La2Cu2AsO2Se (#99) / r2SCAN / real dielectric function ε1(633 nm) 6.2 / optical dielectric constant (imaginary part, 633 nm) 0.94
LaRu2Ga2 (#139) / r2SCAN / real dielectric function ε1(633 nm) 2.7 / optical dielectric constant (imaginary part, 633 nm) 19